Q: What does DD-PBE0 on HSE06 geometries give for a substitutional Al dopant paired with a substitutional N dopant in cubic diamond (C) (charge +1, spin 1/2, about Cs symmetry, nucleus: C with 4 C at 1.49 to 1.56 Å, 1.49 Å from the atom with the most spin, mean of 2 alike) (remark: probably depends on the cell's size)?
A: The ¹³C isotropic hyperfine parameter a<sub>iso</sub> is -5.57 MHz, the dipolar part of the ¹³C hyperfine interaction, (A∥ − A<sub>iso</sub>)/2 is 1.98 MHz and the atomic spin population (Voronoi partitioning) is 0.008 electrons.

Task: estimate the r2SCAN on HSE06 geometries result for a F atom occupying a C lattice site paired with a Mg atom occupying a Si lattice site in 4H-SiC (space group No. 186) (4H polytype, charge 0, spin 1/2, on the hexagonal site of C and the quasi-cubic site of Si, about C1 symmetry, nucleus: C with 4 Si at 1.85 to 1.90 Å, 1.85 Å from the atom with the most spin) (remark: this charge is never the stable one; in a test radical the isotropic part was over 25% off the all-electron value).
Answer: ¹³C isotropic hyperfine parameter a<sub>iso</sub> 18.3 MHz and dipolar part of the ¹³C hyperfine interaction, (A∥ − A<sub>iso</sub>)/2 4.91 MHz